compound  space group  system  functional  remark  result
bare amorphous HfO2  -  surface Hf atom (bonded to 5 O, and to Cl of the adsorbate; 1.7 Å below the adsorbate-free surface's top heavy atom) beside reacted HCl (split into Cl (on Hf) and H (on O)), coverage 0.84 per nm²  r2SCAN ΔSCF on r2SCAN+rVV10 geometries  its lab check passed, but had no case like this; one small patch, and a learned potential made the glass; other products may be lower; less sure for a transition metal in a compound  Hf 4f7/2 binding energy shift relative to the substrate peak 0.31 eV; ΔBE_initial(Hf 4f7/2) vs. substrate peak 0.25 eV; final-state relaxation term in BE(Hf 4f7/2) − BE(substrate Hf 4f7/2) 0.06 eV
dissociation of adsorbed Br2 to 2 adsorbed Br atoms on the Si termination of tetragonal WSi2(112)  -  -  harmonic transition-state theory on optB88-vdW//rev-vdW-DF2  the same calculation in rev-vdW-DF2 missed its lab check on barriers; no saddle, as the path falls straight to the products; a reactant or product has no intact minimum  base-10 logarithm of the per-site reverse rate constant in s⁻¹ at 300 °C and unit coverages -11.6
Si3H8* → SiH3SiH2SiH2* + H* on Si-terminated IrSi(011) (b < a < c) with 8.9 Cl nm⁻² preadsorbed  -  1.57 nm² cell  harmonic transition-state theory on RPBE//rev-vdW-DF2  the saddle has no imaginary mode on a rigid slab; any barrier to entering the layer is left out; DFT didn't follow the whole path  log10(reaction probability per collision from the gas) at 300 °C, site blocking by the layer ignored -18.3
excess Ca atom in non-crystalline TiO2  -  charge +2, mean over cells  r2SCAN+rVV10 on r2SCAN geometries  not checked against measurements; a learned potential made the glass; a lower path may be missing  barrier for 10 Å migration out of its deepest site 2.90 eV
amorphous InGaZnO4 (cooled at 270 K/ps)  -  O atom (neighbours Ga at 1.90 Å (which has 5 O), Ga at 2.00 Å (5 O), In at 2.16 Å (4 O); 3.54 Å from the defect) at an O vacancy with one H 3.7 Å away (charge 0; as H on metal; the missing O was bonded to 2 In and 1 Ga; the metals nearest to the vacant site are In at 2.0 Å, Zn at 2.2 Å, Zn at 2.6 Å, Zn at 2.7 Å and Ga at 2.9 Å)  r²SCAN  a learned potential made the glass; it may ionize in a larger cell  N_s↑ − N_s↓ in the atom's PAW sphere 0.007 electrons; atomic p spin population (PAW sphere) 0.054 electrons
monoclinic zirconium dioxide  -  Ba replacing Zr (Ba_Zr), net spin 1 μB at charge -1 and 0 μB at charge -2  DD-r2SCAN  one charge is never the lowest (negative U); such barriers missed their lab check, and real ones can be far lower  classical electron capture barrier at charge -1 from the configuration coordinate diagram 0.84 eV; ΔE_b for e⁻ capture (Marcus), initial charge state -1 1.18 eV
diamond cubic Si  Fd-3m  Au on Si's site next to interstitial Cr, charge 0, spin 3/2, about C3v symmetry, nucleus: Au with 4 Si at 2.32 to 2.50 Å and 1 Cr at 2.61 Å, part of the defect, 2.61 Å from the atom with the most spin  DD-PBE0 on HSE06 geometries  transition-metal guests' couplings missed their lab check; may be spin-contaminated; sensitive to the k-mesh; the orbital term is left out, and may be large  A_iso(¹⁹⁷Au) 22.2 MHz; ¹⁹⁷Au anisotropic hyperfine coupling b (A_∥ = a + 2b) 2.79 MHz
interstitial germanium near the interface of a HfO2/SiO2 stack on Si0.75Ge0.25(001) strained to the Si lattice  -  7.0 Å into the Si0.75Ge0.25 from interface 4, the lower (001) face of Si0.75Ge0.25 against SiO2, bonded to 2 Ge + 4 Si at charge +2, bonded to 3 Si at charge -2  TASK  one site in one model; not converged with the cell's size; the same calculation in HSE06 missed its lab check  defect effective U parameter centered on charge state -1 0.28 eV
a-InGaO (In:Ga = 1:5)  -  O atom (bonded to 1 In and 2 Ga at 1.87 to 2.12 Å), defect-free, quenched sample 6  HSE06 on r2SCAN geometries  such values missed their lab check; a learned potential made the glass  C_Q (e²qQ/h) of ¹⁷O 5.67 MHz
Si4O5N2 layer on the (001) surface of silicon  -  Si atom (bonded to 1 O at 1.65 Å, 2 N at 1.75 to 1.80 Å and 1 Si at 2.48 Å; 1.4 Å from the defect's centre; 3.8 Å into the amorphous Si4O5N2 from the interface) at an O vacancy (charge 0; 4.2 Å into the amorphous Si4O5N2 from the interface) in a stack  PBEsol ΔSCF on HSE06 geometries  atoms' shifts narrowly missed their lab check; one small model of the interface; the frozen core made Si's shifts 12% too large in test molecules  Si 2p chemical shift relative to the same atom in the absence of the defect -0.35 eV; Si 2p core-level shift in the initial-state approximation, with respect to the same atom in the absence of the defect 0.07 eV; final-state relaxation contribution to the Si 2p BE shift vs. the same atom with no defect -0.42 eV
S-decorated O vacancy near the interface of amorphous HfO2 on amorphous In2O3  -  5.4 Å into the amorphous HfO2 from interface 1  HISS  one site in one model; a nearby site is lower; a lower state of another sort isn't counted; a lower structure may be missing; not checked against measurements  binding energy of S relative to a free S atom (positive if bound), charge state +2 before and after binding 2.29 eV; binding energy E_b referenced to an isolated S atom, positive for a bound state, for the Fermi level at the conduction band minimum of amorphous In2O3 3.83 eV
InF3(01-12) slab  -  ligand transfer F* + BCl3 → Cl* + BFCl2, which hands Cl to a top In atom (originally bonded to 6 F; already with 2 Cl in place of as many F), 1.17 nm² cell  RPBE//r2SCAN+rVV10  not checked against measurements; a state may be metastable  E_rxn for the most stable form of the surface found, isolated reactants to isolated products -0.27 eV